At the r2SCAN+rVV10 level, the (001) surface of TiTa2Ge3Si3 in C2 (13.3 Å film) shows a workfunction of 4.33 eV.